Simulation summary

Crystal	Space group	Case	Functional	Remark	Result	measured
Sb₄Se₃STe₂	#6	-	PET-MAD-S 1.6+D3(BJ) (machine-learned potential)	-	bulk modulus 33 GPa	-
HfZrSi₂	#31	-	PBE	doubtful: it includes the strain energy of another functional's geometry	formation energy -0.87 eV per atom	-
(001)-oriented rock salt TiN surface	#225	slab thickness = 10.5 Å	PBEsol	-	work function 2.95 eV	TiN (Fm-3m): work function 3.75 eV
CrB-type CaSi	-	-	r2SCAN	doubtful	mean Fermi velocity 3.705 10⁵ m/s	-
In₂Ga₃AlAs₆	#8	-	MACE-MPA-0+D3(BJ) (machine-learned potential)	-	formation energy -0.28 eV per atom	-
Pb₃HgSeTe₃	#38	-	PBEsol	-	bulk modulus 31 GPa	-
Sc₅In₂N₇	#12	neutral v_N defect (next to 1 In and 5 Sc), periodic cell with 42 atoms	PBEsol	-	computed widest gap near the Fermi level 0.492 eV; computed gap between filled and empty levels 0.000 eV	-
(112̄0)-oriented MgZnS₂ surface	#160	slab thickness = 7.8 Å	HSE06@PBE	-	electron affinity 3.05 eV	-